HfTa3C4 in Cmmm, No. 65, neutral V_{Ta} (site 2 of 2), 32-atom simulation cell, with respect to the elemental phases
functional: TM
remark: doubtful: it includes the strain energy of another functional's geometry
formation energy: 5.60 eV

MnFeAl2 in Fm-3m, No. 225, neutral V_{Al}, 32-atom simulation cell, with respect to the elemental phases
functional: r2SCAN+rVV10
formation energy: 0.96 eV

Zr3S2Se3Te, neutral V_{Zr} (next to 1 S, 4 Se and 1 Te) in a sheet, 27-atom simulation cell, with respect to the elemental phases
functional: HSE06
formation energy: 5.66 eV

In4Ga2As3Sb3 in P3m1, No. 156, neutral Sb_{i}, 36-atom simulation cell, with respect to the elemental phases
functional: LDA
remark: doubtful: it includes the strain energy of another functional's geometry
formation energy: 1.27 eV

Ti8C4N3O in R-3m, No. 166, neutral O_{i}, 32-atom simulation cell, with respect to the elemental phases
functional: OFR2
remark: doubtful: it includes the strain energy of another functional's geometry
formation energy: 1.75 eV

HfCu8In3 in P3m1, No. 156, neutral Hf_{Cu} (site 4 of 4), 36-atom simulation cell, with respect to the elemental phases
functional: PBEsol
formation energy: 1.18 eV

Ni3Sn2Sb2 in P1, No. 1, neutral V_{Ni} (next to 2 Ni, 3 Sb and 3 Sn), 35-atom simulation cell, with respect to the elemental phases
functional: HSE06
remark: doubtful: it includes the strain energy of another functional's geometry
formation energy: 1.01 eV

TiIrSi in Pnma, No. 62, neutral Ir_{Si}, 24-atom simulation cell, with respect to the elemental phases
functional: HSE06
remark: doubtful: it includes the strain energy of another functional's geometry
formation energy: 2.19 eV

InGa2N2As in P3m1, No. 156, neutral V_{Ga} (next to 4 As), 48-atom simulation cell, with respect to the elemental phases
functional: rMS-RPBEl
remark: doubtful: it includes the strain energy of another functional's geometry
formation energy: -0.50 eV

NbSn2S6, neutral V_{Sn} in a sheet, 36-atom simulation cell, with respect to the elemental phases
functional: HSE06
remark: doubtful: it includes the strain energy of another functional's geometry
formation energy: 3.09 eV

YRhPtSi2 in I-4m2, No. 119, neutral V_{Si}, 25-atom simulation cell, with respect to the elemental phases
functional: r2SCAN+D3(BJ)
formation energy: 2.60 eV

MgRhPdGa in F-43m, No. 216, neutral V_{Mg}, 32-atom simulation cell, with respect to the elemental phases
functional: PBEsol
formation energy: 1.70 eV

CoTcCl6 in P-31m, No. 162, neutral V_{Cl}, 24-atom simulation cell, with respect to the elemental phases
functional: r2SCAN+rVV10
formation energy: 3.13 eV

InAl3As3Sb in R3m, neutral In interstitial, 32-atom cell, from the pure elements
functional: MACE-MPA-0 (machine-learned potential)
formation energy: 2.44 eV

Sn8Si7C in P1, No. 1, neutral V_{Sn} (site 2 of 8), 32-atom simulation cell, with respect to the elemental phases
functional: PET-OMat-S (machine-learned potential)
formation energy: 1.12 eV

Y8Sn5Bi in I-4, No. 82, neutral H_{i}, 28-atom simulation cell, with respect to the elemental phases
functional: HSE06
remark: doubtful: it includes the strain energy of another functional's geometry
formation energy: -0.41 eV

MgY2Cu2 in P4/mbm, No. 127, neutral Mg_{Y}, 30-atom simulation cell, with respect to the elemental phases
functional: HSE06
remark: doubtful: it includes the strain energy of another functional's geometry
formation energy: 0.46 eV

W5Mo3 in P4/mmm, No. 123, neutral V_{W} (site 1 of 3), 32-atom host supercell, Mo-rich regime
functional: OFR2
remark: doubtful: it includes the strain energy of another functional's geometry
formation energy: 3.22 eV

WMo3S4Te4 in Pmm2, neutral Mo vacancy (next to 2 S and 4 Te), 24-atom cell, from the pure elements
functional: LDA
remark: doubtful: it includes the strain energy of another functional's geometry
formation energy: 4.07 eV

Zr7CN6 in C2/m, No. 12, neutral V_{Zr} (site 1 of 4), 42-atom simulation cell, with respect to the elemental phases
functional: PBEsol
formation energy: 3.85 eV

Mg6GaO8 in Fm-3m, No. 225, neutral Mg_{i}, 30-atom simulation cell, with respect to the elemental phases
functional: MACE-MPA-0 (machine-learned potential)
formation energy: -6.45 eV

Cd2Hg3ZnS6 in P3m1, No. 156, neutral V_{S} (site 5 of 6), 48-atom simulation cell, with respect to the elemental phases
functional: PBEsol
formation energy: 2.02 eV

In3GaN2As2 in Amm2, No. 38, neutral V_{In} (site 1 of 2), 32-atom simulation cell, with respect to the elemental phases
functional: LDA
remark: doubtful: it includes the strain energy of another functional's geometry
formation energy: 2.81 eV

CsVP2S7 in C2, neutral S vacancy (site 4 of 4), 33-atom cell, from the pure elements
functional: SOGGA11
remark: doubtful: it includes the strain energy of another functional's geometry
formation energy: 0.57 eV

MoV3Se8 in Pm, No. 6, neutral Vac_{V} (site 1 of 3), 24-atom simulation cell, with respect to the elemental phases
functional: MACE-MPA-0 (machine-learned potential)
remark: doubtful: it includes the strain energy of another functional's geometry
formation energy: 3.42 eV

TaNb7P8 in Cmm2, neutral Nb vacancy (site 1 of 4), 32-atom cell, from the pure elements
functional: HSE06
remark: doubtful: it includes the strain energy of another functional's geometry
formation energy: 5.35 eV

Zr2Cu2Ga3 in P21/m, No. 11, neutral Ga_{i}, 28-atom simulation cell, with respect to the elemental phases
functional: HSE06
remark: doubtful: it includes the strain energy of another functional's geometry
formation energy: 1.15 eV

Pt7PdGe3Si5 in Pm, neutral Si vacancy (site 4 of 5), 32-atom cell, from the pure elements
functional: MS-PBEl
remark: doubtful: it includes the strain energy of another functional's geometry
formation energy: 1.26 eV

Ti3WSi8 in C222, neutral Si vacancy (next to 9 Si, 4 Ti and 1 W), 24-atom cell, from the pure elements
functional: PET-OMat-S (machine-learned potential)
formation energy: 1.96 eV

Cd2SSe in R3m, neutral Cd vacancy (site 4 of 8), 48-atom cell, from the pure elements
functional: PBEsol
formation energy: 3.36 eV

Ti6Co5 in Cmmm, No. 65, neutral Ti_{i}, 33-atom host supercell, Ti-rich regime
functional: SevenNet-0 (machine-learned potential)
formation energy: 0.04 eV

BaGa3Si in I4mm, No. 107, neutral V_{Si}, 45-atom simulation cell, with respect to the elemental phases
functional: r2SCAN+SOC
remark: doubtful: it includes the strain energy of another functional's geometry
formation energy: 1.24 eV